Calculated properties

Within r²SCANh, monoclinic Sn₇RuO₁₆ (No. 5) is found to have an E_f of -1.7 eV atom⁻¹.

Within r²SCAN, tau-phase U₂Co₂₁B₆ is found to have an E_f of -0.2 eV atom⁻¹.

Within optB86b-vdW, rhombohedral MgTiN₂ (No. 166) is found to have an E_f of -1.5 eV atom⁻¹.

Within r²SCAN, orthorhombic Ag₂NiF₄ (No. 55) is found to have an E_f of -1.7 eV atom⁻¹.

Within r²SCAN, monoclinic CsYGeS₄ (No. 4) is found to have an E_f of -1.5 eV atom⁻¹.

Ba3LaIr2O9 (P63/mmc) was studied in GGA-PBEsol, where its E_f equals -2.2 eV atom⁻¹.

cubic CaYRh₄ (No. 216) was studied in r²SCAN, where its E_f equals -0.6 eV atom⁻¹.

Within r²SCAN, cubic RuIn₂ (No. 225) is found to have an E_f of 0.0 eV atom⁻¹.

ReAl15C8 (P3m1) was studied in r²SCAN, where its E_f equals 0.1 eV atom⁻¹.

orthorhombic BaBi₂O₅ (No. 63) was studied in r²SCAN, where its E_f equals -1.6 eV atom⁻¹.

hexagonal Mg₁₄CdSn (No. 187) was studied in r²SCAN, where its E_f equals 0.0 eV atom⁻¹.

CuGaGeS3 (P1) (no spin) was studied in r²SCAN, where its E_f equals -0.4 eV atom⁻¹.

tetragonal Ag₄SnTe₅ (No. 87) was studied in r²SCAN+rVV10, where its E_f equals -0.1 eV atom⁻¹.

Within r²SCAN, orthorhombic SmLuO₃ (No. 62) is found to have an E_f of -3.8 eV atom⁻¹.

Within r²SCAN, orthorhombic La₄GeTe₃ (No. 65) is found to have an E_f of -1.7 eV atom⁻¹.

Within r²SCAN, HfCoAl2 (Cmcm) is found to have an E_f of -0.5 eV atom⁻¹.

Within r²SCAN+rVV10, US2O9 (P-1) is found to have an E_f of -2.0 eV atom⁻¹.

hexagonal Rb₄OBr₂ (No. 189) was studied in r²SCAN+rVV10, where its E_f equals -1.6 eV atom⁻¹.

Within r²SCAN, L21 Ni₂NbAl is found to have an E_f of -0.5 eV atom⁻¹.

cubic Ba₁₆MnSc₇Mo₈O₄₈ (No. 225) was studied in r²SCAN+U, where its E_f equals -3.1 eV atom⁻¹.

triclinic manganese(II) molybdate (MnMoO₄) (No. 2) was studied in r²SCAN+U, where its E_f equals -2.0 eV atom⁻¹. When MnMoO4 (C2/m) is measured, the formation enthalpy is -284.8 kcal/mol (298 K, solution calorimetry).

orthorhombic CrMoO₄ (No. 65) was studied in r²SCAN, where its E_f equals -2.2 eV atom⁻¹.

tetragonal CaLaN₄ (No. 123) was studied in r²SCAN+rVV10, where its E_f equals -0.9 eV atom⁻¹.

hexagonal DyMgPd (No. 189) was studied in r²SCAN, where its E_f equals -0.7 eV atom⁻¹.